DFT (r2SCAN) gives an In atom (bonded to 5 O and 1 H; to 6 O without the defect; 2.30 Å from the defect) at an O vacancy holding one H (charge +1; as H on metal; the missing O was bonded to 2 In, 1 Ga and 1 Zn; nearest metals Ga at 1.8 Å, In at 2.2 Å, In at 2.3 Å, Zn at 2.4 Å and In at 3.6 Å) in non-crystalline InGaZnO$_{4}$ formed by cooling at 270 kelvin per picosecond (remark: not checked against measurements; a learned potential made the glass; without the cell's charged background, about 0.2 eV higher per unit of positive charge; with the core hole its sign may differ) a ΔE$_{B}$(In 1s, initial state) with respect to the pristine-film In average of 0.62 eV and a defect-induced initial-state shift in the In 1s binding energy of the same atom of 0.53 eV.